We ran rev-vdW-DF2 on a 4-layer stack of BN in Ab Bc Cb Ac stacking (stacking order: bottom → top, anions: uppercase) (remark: not checked against measurements; this method probably binds layers somewhat too strongly) and found that its interlayer binding energy per interface is 21.05 meV/Å^2. We ran r2SCAN+rVV10 on an AbA–BcB–CaC–BcB–AbA–BcB-stacked 6-layer WS$_2$ slab (stacking order: bottom → top, anions: uppercase) (remark: not checked against measurements) and found that its interlayer binding energy per interface is 22.39 meV/Å^2.